Calculated properties

Ge4SeS3 (P-1), Cr on Ge's site, an ordered alloy, on the 2i site with 2 S + 1 Se neighbours at a mean 2.48 Å | r2SCAN+rVV10 (remark: this charge state isn't settled) | d_min(Cr–S), q = -2 2.46 angstrom | off-centre displacement of the Cr atom at charge -2 0.86 angstrom